First-principles data

With HSE06 on r2SCAN geometries, we obtain for an O atom (bonded to 1 In, 1 Ga and 2 Zn; 3.09 Å from the defect) at an O vacancy (charge 0; the missing O was bonded to 2 Ga and 1 Zn; nearest metals Ga at 1.1 Å, Zn at 2.1 Å, Ga at 2.8 Å, Ga at 3.0 Å and Ga at 3.2 Å) in amorphous-phase InGaZnO4 (remark: such values missed their lab check; a learned potential made the glass) an electric quadrupole coupling constant C_Q of the O-17 nucleus of 4.59 MHz.